DFT results

compound & space group & theory & magnetisation [T] \\
\hline
Li2MnF4 & P4322 & r2SCAN+U & 0.77 \\